Calculated properties

AlAuZr [No. 186] was studied in PET-OMat-S (machine-learned potential), where its E_f equals -0.65 eV/atom.
Within r2SCAN+D3(BJ), ordered GeS₀.₅Te₁.₅ [No. 8] ((001)-plane biaxial strain: +1.6%) (remark: doubtful: a label or description may not fit the structure that was computed) is found to have a strain energy per atom of 2.441 meV atom⁻¹ and a mean in-plane normal stress in the tension-positive convention of 0.750 GPa.
AsLi₂PSr₂ [No. 187] was studied in DFT-PBEsol, where its θ_D from the mean sound velocity equals 371.9 K.
Within DFT (r2SCAN), AlNiRh₂ [No. 123] is found to have an E_f of -0.55 eV/atom.
Within HISS, AlBaMgSn₂ [No. 119] (shear strain of +1.5% between the [001] and [100] directions) is found to have a theoretical electronic band gap of 0.00 eV.
ordered Sn₀.₂₅Si₀.₇₅O₂ [No. 65] was studied in vdW-DF2, where its volume equals 9.5 Å^3/atom.
As₂B₃InSb₂ [No. 38] was studied in SevenNet-0 (machine-learned potential), where its E_f equals 0.28 eV/atom.
Within HSE12s, wurtzite MgTe [P63mc] is found to have a theoretical electronic band gap of 3.34 eV. When it is measured, the band gap is 3.49 eV (β, wurtzite, direct).
CoLa₃Sb [No. 221] was studied in hybrid DFT (HSE06), where its volume equals 29.2 Å^3/atom.
Within DFT (LDA), TaNb2Cr2Mo [Cmmm] (+1.2% biaxial strain in the (010) plane) is found to have a density of states N(E) averaged over approximately E_F ± 0.2 eV of 0.757 states/eV per atom, a strain energy per atom of 4.736 meV atom⁻¹ and a mean in-plane normal stress in the tension-positive convention of 4.011 GPa.
Within r2SCAN+SOC, BaAuSn [P63/mmc] (+0.75% biaxial strain in the (11-20) plane) is found to have a volume of 32.2 Å^3/atom.
Within DFT (r2SCAN), CsLiMgO₂ [No. 12] is found to have a minimum optical phonon frequency ω_min at the Γ point (imaginary modes negative) of 37.12 cm-1.